{"formula": "gas-phase reaction Zr(N(CH3)2)4 + C6H5OH → Zr(OC6H5)(N(CH3)2)3 + HN(CH3)2", "case": "second reactant: a molecular model of a phenolic hydroxyl; surface modeled: an oxidised carbon mask, or a resist", "xc": "ωB97X-D3(BJ)", "d(Zr-N) for the reacting bond of reactant 1 [Å]": 2.05, "Mayer bond order of the reacting Zr-N bond in the first reactant": 0.90, "Hirshfeld atomic charge on zirconium in reactant 1 [e]": 0.67, "r(H-O) for the reacting bond of reactant 2 [Å]": 0.96, "MBO of the reacting H–O bond in reactant 2": 0.96}
{"formula": "amorphous 1:2:1 indium-gallium-zinc oxide", "case": "O atom (bonded to 2 Ga and 1 Zn; 2.65 Å from the defect) at interstitial H (charge -1; as H on metal; nearest metals Ga at 1.5 Å, Zn at 2.3 Å, Ga at 3.1 Å, Ga at 3.2 Å and Ga at 3.2 Å)", "xc": "DFT (r2SCAN)", "remark": "not checked against measurements; a learned potential made the glass; usually not the lowest form at this charge; without the cell's charged background, about 0.2 eV higher per unit of positive charge; with the core hole its sign may differ", "initial-state oxygen 1s core-electron binding energy minus its mean value in the film without defects [eV]": -0.06, "initial-state O 1s core-level binding energy shift relative to the same atom in the defect-free structure [eV]": 0.11}
{"formula": "amorphous 2:1:3 indium-gallium-zinc oxide", "case": "O atom (bonded to 2 In and 2 Zn; 2.95 Å from the defect) at an O vacancy with two H 3.6 and 3.9 Å away (charge +2; as one H on metal and a hydroxyl; the missing O was bonded to 1 In and 3 Zn; the metals nearest to the vacant site are Zn at 1.7 Å, Zn at 2.2 Å, Zn at 2.2 Å, In at 2.5 Å and Zn at 3.0 Å)", "xc": "HSE06 on r2SCAN geometries", "remark": "such values missed their lab check; a learned potential made the glass", "¹⁷O quadrupolar coupling constant C_Q [MHz]": 5.48}
{"formula": "silicon monovacancy near the interface of Al2O3 with the (001) face of silicon", "case": "4.6 Å into the Si from interface 1, the upper (001) face of Si against Al2O3, at a site bonded to 4 Si, Fermi level at the VBM of Si, against Si", "xc": "hybrid DFT (HSE06)", "remark": "one site in one model; a nearby site is lower; a lower state of another sort isn't counted; not converged with the cell's size; not checked against measurements", "ΔH_f (q = +1) [eV]": 3.39}
{"formula": "tetragonal TiSrO3", "case": "Rh substitutional on Ti (RhTi), charge 0, spin 1/2, about C1 symmetry, nucleus: O with 2 Ti at 1.93 to 1.98 Å and 2 Sr at 2.64 to 2.68 Å, 4.26 Å from the atom with the most spin", "xc": "PBEsol on HSE06 geometries", "remark": "some of the distortion may be the host's own", "isotropic hyperfine parameter a for ¹⁷O [MHz]": -1.09, "A_dip(¹⁷O) (A∥ = A_iso + 2A_dip) [MHz]": -1.96, "electric quadrupole interaction constant eQV_zz/h of O-17 [MHz]": -0.77, "atomic spin population (Voronoi partitioning) [electrons]": 0.012}
{"formula": "bixbyite In2O3", "sg": "Ia-3", "case": "F on O's site next to Zn on In's site, charge +1, spin 1/2, on the In site with 6 O at a mean 2.19 Å, about C1 symmetry, nucleus: O with 1 Zn at 2.05 Å and 3 In at 2.24 to 2.39 Å, 2.57 Å from the atom with the most spin", "xc": "PBEsol on HSE06 geometries", "isotropic hyperfine parameter a for ¹⁷O [MHz]": -25.9, "A_dip(¹⁷O) (A∥ = A_iso + 2A_dip) [MHz]": -46.1, "electric quadrupole interaction constant eQV_zz/h of O-17 [MHz]": -5.68, "atomic spin population (Voronoi partitioning) [electrons]": 0.303}
{"formula": "Ga_Nb substitutional defect in amorphous NbN", "case": "mean over sites", "xc": "DFT (r2SCAN)", "remark": "not checked against measurements; a learned potential made the glass", "substitution energy relative to bulk Ga and bulk Nb [eV]": 2.28}
{"formula": "3C-SiC", "sg": "F-43m", "case": "B on C's site next to B on C's site, 3C polytype, charge +1, spin 1/2, about Cs symmetry, nucleus: Si with 3 C at 1.86 to 1.90 Å and 1 B at 2.14 Å, 2.14 Å from the atom with the most spin, mean of 2 alike", "xc": "PBEsol on HSE06 geometries", "remark": "probably depends on the cell's size; the isotropic part lacks core polarization", "²⁹Si isotropic hf coupling (A_xx + A_yy + A_zz)/3 [MHz]": -3.83, "anisotropic ²⁹Si hyperfine constant b (A∥ = a + 2b) [MHz]": -3.03}
{"formula": "B1-MgO/B1-BeO (111) superlattice", "case": "4 and 2 cation planes in turn, stress-free, space group P21/m, pseudocubic axes a ≤ b ≤ c, single domain at 0 K and fixed strain", "xc": "r2SCAN+rVV10 with PBEsol's Born charges and ε∞", "remark": "not checked against measurements; r2SCAN+rVV10 misses the rise in permittivity seen in real (Be,Mg)O films", "orientationally averaged static dielectric constant": 9.04, "cross-plane static dielectric constant κ": 7.99, "total (electronic + ionic) dielectric constant along a": 8.05, "static permittivity in the b direction": 8.05, "zero-frequency relative permittivity for E ∥ c": 11.0}
{"formula": "ScF3(100) at its sixfold site", "case": "reaction Sc* + F* + HI(g) → ScI* + HF(g) at a top Sc atom (originally bonded to 6 F), 1.62 nm² cell", "xc": "HSE06-D3(BJ)//r2SCAN+rVV10", "remark": "not checked against measurements", "reaction energy of ligand uptake [eV]": 0.08}
{"formula": "amorphous 1:1:2 indium-gallium-zinc oxide", "case": "O atom (bonded to 3 In; 3.56 Å from the defect) at interstitial H (charge -1; as a hydroxyl; nearest metals Zn at 2.5 Å, Zn at 2.6 Å, Zn at 2.6 Å, Zn at 2.6 Å and In at 2.7 Å)", "xc": "DFT (r2SCAN)", "remark": "such values missed their lab check; a learned potential made the glass; it may ionize in a larger cell; metals trap two of the electrons, and in HSE06 such forms are almost never as stable as charge +1; includes a lasting rearrangement of the glass", "¹⁷O quadrupolar coupling constant C_Q [MHz]": 4.69, "electric field gradient asymmetry parameter": 0.35}
{"formula": "vacancy on an As site with H incorporated, near the interface of Al2O3 on GaAs(001) with Ga termination", "case": "1.7 Å into the GaAs from interface 1, the upper cation-terminated (001) face of GaAs against Al2O3", "xc": "hybrid DFT (HSE06)", "remark": "one site in one model; shallow levels aren't counted; the passivant doesn't stay bonded at the defect; includes a wider rearrangement of the stack; its depth differs with its charge", "preferred charge state in the p-type limit (Fermi level at the GaAs VBM) [e]": 2, "stable charge state at the CBM of GaAs [e]": 0.00}
{"formula": "the reactant complex of the gas-phase ligand exchange WH2Br3 + BH3 → WH3Br2 + BH2Br", "case": "doublet", "xc": "r2SCAN-D4//ωB97X-D3(BJ)", "remark": "not checked against measurements; strong spin-orbit coupling is left out", "enthalpy minus the summed enthalpies of the isolated reactants, all at 298 K [kJ mol⁻¹]": -132.7}
{"formula": "amorphous La2Si2O7", "case": "one He atom, at one cell's lowest site, centred 2.72 Å from the nearest atom of the undisturbed glass, closest contact He to O 2.74 Å", "xc": "rev-vdW-DF2 on r2SCAN+rVV10 geometries", "remark": "not checked against measurements; a learned potential made the glass", "E_sol (vs. free gas, < 0 if bound) [eV]": 0.00}
{"formula": "reaction Ru(acac)2(CO)2* → Ru(acac)2(CO)* + CO* on Ru(0001) precovered with 5.7 CO per nm²", "case": "1.59 nm² cell, acac: acetylacetonate", "xc": "harmonic transition-state theory on RPBE//rev-vdW-DF2", "remark": "may be too fast, as any rise to the separated fragments isn't counted; the reactant is unbound in this method, so this means little", "log10 k_fwd (s⁻¹) at 200 °C": 9.6, "log10 k_fwd (s⁻¹) at 300 °C": 10.3, "log10 k_fwd (s⁻¹) at 400 °C": 10.7}
{"formula": "first TS of aqueous H2O2-mediated Si-Si bond oxidation in the silicon model cluster Si(OH)3-Si(SiH3)3", "case": "3 further explicit waters, etchant at 1 mol/L, multistep oxidation; at this point: Si-O forms and H transfer", "xc": "ωB97M-V/SMD//B3LYP-D4", "Wiberg index of the scissile Si–Si bond to the leaving group": 0.83, "IAO partial charge of the central Si [e]": 1.55, "partial charge on the leaving silicon from intrinsic atomic orbital analysis [e]": -0.27, "WBI(Si–O, forming)": 0.37}